Calculated properties

* CrNi5Zn4 in P4/mmm, (110) surface, 7.3 Å film: HSEsol work function 4.62 eV
* orthorhombic Nb1 O4 Ti1(1 0 0) surface in Pmma, 7.8 Å thick layer: GGA-PBEsol work function 3.92 eV
* monoclinic N6 Sc1 Y2 Zr3(0 1 0) surface in C2/m, 9.8 Å thick layer: HISS+SOC work function 2.70 eV
* tetragonal Cl1 Cu1 I1 O2 Sr2(1 0 0) surface in I4mm, 9.9 Å thick layer: HSE work function 4.65 eV